Simulation summary

| formula | space group | case | theory | remark | result |
|---|---|---|---|---|---|
| wurtzite AlN alloyed with Sc at 8.33% of the cation sites | - | biaxially strained (-3%) (0001) film, single Al44Sc4N48 SQS, coherent polarization reversal through the layered hexagonal phase | PBEsol | the same calculation in r2SCAN+rVV10 missed its lab check; real films switch at far lower fields | intrinsic coercive field from the maximum slope of the switching path, forward 45.8 MV/cm; intrinsic switching field from the maximum slope of the energy path, backward 45.8 MV/cm |
| CaF2 | Fm-3m | interstitial As | r2SCAN with HSE06 band edges | a lower state may be missing; an unsure finite-size correction; the carriers may be the host's own; a charge may not be stable; the host's gap may be too narrow | transition level ε(+4/+3) measured from the VBM 0.49 eV; transition level ε(+4/+3) measured down from the CBM 8.96 eV |
| BC adsorbed on the Ir (111) facet | - | - | rev-vdW-DF2 | this method missed its lab check | E_form (ref. BH3(g), CH4(g), H2(g)) 0.27 eV |
| methylated a-SiO2 slab modeling SiOCH, bearing 2.8 Si-CH3 groups and 1.4 OH groups per nm² | - | inhibitor layer of (dimethylamino)dimethyl(octyl)silane (bound by SiMe2(nOct)(NMe2) + H* → SiC10H23* + C2H7N), 1.45 nm² periodic slab model | r2SCAN+rVV10 | this method missed its lab check on layers' densities and losses; one more molecule would fit; one patch of a glass that a learned potential made; the slab may have a lower form | saturation packing density, limited by available sites or by a loss of over 0.6 eV in energy gain relative to the first molecule 0.7 molecules per nm² |
| the first intermediate in the aqueous cleavage of the Si-C bond of Si(OH)3-CH(SiH3)2 (a cluster model of SiC or SiCO) by acid hydrolysis with H3O⁺ | - | 3 further explicit waters, etchant at 1 mol/L, dissociative path; at this point: with the bond whole | ωB97M-V/SMD//B3LYP-D4 | - | Si–C(leaving group) Wiberg bond index 0.23; central Si atomic charge (IAO) 1.94 e; IAO charge on the leaving C -1.14 e |
| diamond cubic silicon | - | substitutional vanadium impurity, charge state 0, S = 1/2, approximately D2d symmetry | DD-PBE0 on HSE06 geometries | the ground state is unsure; sensitive to the k-mesh | summed spin population Σρ(Si) -0.30 electrons; summed spin population Σρ(V) 1.30 electrons |
| hydrogenated amorphous SiCN with 39 atomic percent hydrogen (simulated as Si36N22C28H54) | - | reaction Si-H + H2O → Si-OH + H2 of one molecule with one Si-H bond, scission of one typical 1.5 Å bond, first shell of attacked Si: 1 H + 1 N + 2 C, of departing H: 1 Si | r2SCAN on r2SCAN+rVV10 geometries | not checked against measurements; the glass is a bond-switching model | insertion energy of the intact molecule from the gas phase to a site beside the bond in the empty glass -0.32 eV |
| rutile tin dioxide | - | N substitutional on O, charge 0, spin 1/2, about C2v symmetry, nucleus: Sn with 5 O at 2.03 to 2.07 Å and 1 N at 2.10 Å, 2.1 Å from the atom with the most spin | HSE06 | - | spin-up minus spin-down electron count in the atom's Voronoi cell -0.004 electrons; s contribution to the site's PAW-sphere spin magnetisation -0.007 electrons; l = 1 component of the spin population in the atom's PAW sphere -0.008 electrons; d-orbital spin population in the atom's PAW sphere 0.002 electrons; Nf↑ − Nf↓ in the atom's PAW sphere 0.003 electrons |
| 5-layer stack of WSe2 in AbA CaC AcA CaC AcA stacking | - | anion positions in capital letters, lowest atomic plane first | HSE06 on r2SCAN+rVV10 geometries | not checked against measurements | change in average atomic-site electrostatic potential from layer 1 to layer 2 (numbered from the bottom up) 51.1 mV; change in average atomic-site electrostatic potential from layer 2 to layer 3 (numbered from the bottom up) 0.6 mV; change in average atomic-site electrostatic potential from layer 3 to layer 4 (numbered from the bottom up) -0.2 mV; change in average atomic-site electrostatic potential from layer 4 to layer 5 (numbered from the bottom up) -7.5 mV |
| gas-phase dissociative electron attachment e⁻ + RhCp(chd) → RhCp⁻ + chd | - | chd: 1,3-cyclohexadiene | PBE0-D3(BJ)//ωB97X-D3(BJ) | not checked against measurements | thermodynamic energy threshold E_thr at 0 K 2.71 eV |
| non-crystalline In-Ga oxide of metal composition In:Ga = 1:1 | - | Ga atom (with a share of the trapped electrons; neighbours O at 1.84, 1.91 and 1.92 Å; nearest metal In at 2.62 Å; 1.52 Å from the defect) at an O vacancy (charge 0; the missing O was bonded to 2 In and 1 Ga; nearest metals Ga at 1.5 Å, In at 1.7 Å, In at 2.7 Å, Ga at 3.1 Å and Ga at 3.2 Å) | LAK on r2SCAN geometries | such values missed their lab check; a learned potential made the glass | C_Q (e²qQ/h) of ⁷¹Ga -19.0 MHz; EFG tensor asymmetry 0.26 |
| HfF4(100) | - | reaction Hf* + 4 F* + 2 CH3OH(g) → Hf vacancy + HfF2(OCH3)2(g) + 2 HF(g) at a top Hf atom (originally bonded to 6 F), 1.52 nm² cell | r2SCAN+rVV10 | this method missed its lab check on which materials etch | overall reaction energy per removed atom 4.45 eV |